Computed values

triclinic LiBeBO3 (P-1) / DFT-r2SCAN (remark: without LO-TO splitting) / highest zone-center phonon frequency: 1337 cm⁻¹
Mg4V2O9 (P-3c1), holes / HSE06 with spin–orbit coupling / Seebeck coefficient at 300 K (doping 1e+18 per cm³): 670 μV/K / Seebeck coefficient at 300 K (doping 1e+19 per cm³): 473 μV/K / Seebeck coefficient at 300 K (doping 1e+20 per cm³): 282 μV/K / Seebeck coefficient at 300 K (doping 1e+21 per cm³): 117 μV/K